Calculated properties

Compound & Case & Functional & Remark & Result \\
\hline
gaseous tantalum pentafluoride (TaF5) & Ta atom (bonded to 5 F), isolated molecule & RPBE ΔSCF on r2SCAN+rVV10 geometries & its lab check passed, but lacked some of these elements; less sure for a transition metal in a compound & Ta 4f7/2 binding energy shift relative to Ta bonded to 5 Cl in gas-phase TaCl$_{5}$ 2.03 eV \\
ZrCp(NMe2)3 adsorbed on fluorinated wurtzite ZnO(10-10), with 11.9 F per nm² & coverage 0.50 per nm², intact & rev-vdW-DF2//r2SCAN+rVV10 & not checked against measurements; the surface is metastable, as it has a lower form; a bond of the surface opens & binding energy to the surface (negative if bound) -2.30 eV \\
2D heterojunction of monolayer ZrSe$_{2}$ and polar α-In$_{2}$Se$_{3}$-structured monolayer In$_{2}$S$_{3}$ & 1×1 on 1×1 cells, the polar layer strained to fit, the polar layer's dipole away from ZrSe2, which lies on its sixfold side & HSE06 on r2SCAN+rVV10 geometries & not checked against measurements & valence band offset (ZrSe$_{2}$ VBM minus polar-layer VBM) 1.429 eV; ZrSe$_{2}$ VB edge position relative to E$_{vac}$ below the polar layer -4.516 eV; E$_{CBM}$(ZrSe$_{2}$) − E$_{CBM}$(polar layer) 0.406 eV; vacuum-aligned CBM of ZrSe$_{2}$ (vacuum reference below the polar layer) -3.343 eV \\
the reaction WF2* + H* → WF* + HF* on W(110) & - & harmonic transition-state theory on optB88-vdW//rev-vdW-DF2 & the same calculation in rev-vdW-DF2 missed its lab check on barriers; only an estimate, as no saddle converged & log10 of the forward rate constant in site⁻¹ s⁻¹ at 200 °C and unit coverages -7.2; log10 of the forward rate constant in site⁻¹ s⁻¹ at 300 °C and unit coverages -3.5; log10 of the forward rate constant in site⁻¹ s⁻¹ at 400 °C and unit coverages -0.9; log10 of the reverse rate constant in s⁻¹ at 300 °C, per site at unit coverages 11.2 \\
the reaction Mo(N(CH3)2)* → Mo* + N(CH3)2* on Si-terminated Mo5Si3(110) & - & r2SCAN+rVV10//rev-vdW-DF2 & this method puts whole depositions too far uphill & reaction energy at infinite separation of the adsorbed species 0.41 eV \\
gas-phase reaction AsCl2Br → AsCl2 + Br & - & a collision-limit estimate on ωB97M-V//PBE0-D3(BJ) & not checked against measurements & maximum possible log10 k∞ at 200 °C, k∞ in s⁻¹ -9.9; maximum possible log10 k∞ at 300 °C, k∞ in s⁻¹ -5.3; maximum possible log10 k∞ at 400 °C, k∞ in s⁻¹ -2.1 \\
B20 RhSi & - & r2SCAN + Boltzmann transport with electron-phonon scattering & this method missed its lab check on Hall coefficients for a constant mean free path & ordinary R$_{H}$ (295 K, B → 0) -55.3 ×10⁻¹⁰ m³/C; phonon-limited Hall mobility μ$_{H}$ at 295 K 86 cm² V⁻¹ s⁻¹ \\
amorphous Al2O3 with 7.2 OH per nm² & 1-octanethiol adsorbed, 2.22 nm² cell & transition-state theory on optB88-vdW//r2SCAN+rVV10 & not checked against measurements; one patch of a glass that a learned potential made; the slab has a lower form & Arrhenius E$_{a}$ for molecular desorption at 250 °C 1.38 eV; log10(k$_{des}$/s⁻¹) for molecular desorption at 150 °C 3.1; log10(k$_{des}$/s⁻¹) for molecular desorption at 250 °C 6.2; log10(k$_{des}$/s⁻¹) for molecular desorption at 350 °C 8.3; log10(k$_{des}$/s⁻¹) for molecular desorption at 450 °C 9.8 \\